Simulation summary

LAK on r2SCAN geometries run on SnO2 (P42/mnm) with Mo on 2.08% of the Sn sites (5.7×10²⁰ cm⁻³), periodic array of neutral dopants, at the undoped r2SCAN lattice, no spin-orbit coupling (remark: not checked against measurements) finished: mean energy of the majority-spin Mo d level in the conduction band (above the valence band edge) = 2.98 eV, bottom of the majority-spin Mo d level in the conduction band (above the valence band edge) = 2.98 eV, top of the majority-spin Mo d level in the conduction band (above the valence band edge) = 2.99 eV, filling of the majority-spin Mo d level in the conduction band = 0.0 %, share on Mo of the majority-spin Mo d level in the conduction band = 78 %